DFT results

According to DFT-LDA, GaHgSb2Zn (P2/m) has a DOS near EF (about ±0.2 eV) of 0.388 states/eV per atom.

At the SevenNet-l3i5+D3(BJ) (machine-learned potential) level, BaMgSeTe (R3m) shows a Hill-averaged shear modulus GH of 18.14 GPa, a Hill Young's modulus EH of 47.89 GPa, an elastic stiffness coefficient c11 of 66.82 GPa, an elastic stiffness coefficient c12 of 36.82 GPa, an elastic stiffness coefficient c13 of 31.06 GPa and an elastic stiffness coefficient c33 of 67.02 GPa.

At the r2SCAN meta-GGA level, AuCu2Sn3 (Cm) (under biaxial strain of -1.5% in the (001) plane) shows a DOS near EF (about ±0.4 eV) of 0.337 states/eV per atom, a strain energy per atom of 3.654 meV per atom and an average in-plane stress (tensile positive) of -2.027 GPa.

According to DFT (PBEsol), Hf2VCN2 (Imm2) (-3% biaxial strain in the (010) plane) (remark: not the ground state; doubtful) has a volume of 10.3 Å^3/atom.

According to MACE-MPA-0 (machine-learned potential), MoN2V (R-3m) has a volume of 9.4 Å^3/atom.

According to rSCAN, Al3Cu2 (P-3m1) has a calculated band-gap energy of 0.00 eV.

According to SevenNet-0 (machine-learned potential), Mg2CdWO6 (Imm2) has a softest optical mode frequency at q = 0 (negative if unstable) of -76.98 cm⁻¹.

At the PET-MAD-S 1.6 (machine-learned potential) level, Ca2N2Zn (I4/mmm) (-1.2% axial strain in the [110] direction) shows a strain energy per atom of 1.038 meV per atom and a uniaxial stress (tension positive) of -1.760 GPa.